DFT results

Formula, Space group, Case, Functional, Remark, Result
RhKTe2, R-3m, -, HSE06, -, computed band gap 1.00 eV
NiSe6Br2, P-1, -, PBEsol, doubtful, mean electron mass 0.83 m_e
Sn2HgNiY, I-4m2, -, PBEsol, -, lowest optical phonon at the zone centre (negative if imaginary) -42.69 cm⁻¹
CaH2, Fm-3m, -, PET-OMAD-S (machine-learned potential), -, bulk modulus 46 GPa
ScTaB4, P6/mmm, -, PBEsol, -, resistivity from phonons at 300 K (in the basal plane) 6.474 μΩ cm; resistivity from phonons at 300 K (along c) 11.45 μΩ cm; electron-phonon coupling constant λ 0.176; electrons' mean free path at 300 K 27.30 nm
AgCuCa10, I4/mmm, -2.4% (110) biaxial strain, r2SCAN, -, volume 34.9 Å³/atom
Al3PAsSb, C222, -, HSE06, -, energy of formation -0.50 eV/atom
Ga2ZnLa, R-3m, -, r2SCAN, -, volume 21.7 Å³/atom